Simulation summary

## Ti2N (P42/mnm), S trapped at a vacancy of Ti, S next to 5 Ti and 4 N, including the vacancy's formation, S taken from S2 gas, removed Ti referred to the pure element
PBEsol on rescaled r2SCAN geometries results
remark: not checked against measurements
heat of solution without zero-point correction: 1.61 eV
solution energy E_sol with r²SCAN ZPE: 1.65 eV

## CH3CH2CH2* → CH3CH2CH* + H* on Si/Ti-terminated Ti5Si3(0001)
r2SCAN+rVV10//rev-vdW-DF2 results
remark: not checked against measurements; run without spin, with rev-vdW-DF2's change with spin added; the program warned about an electronic state
reaction energy for separately adsorbed reactants and products: -0.77 eV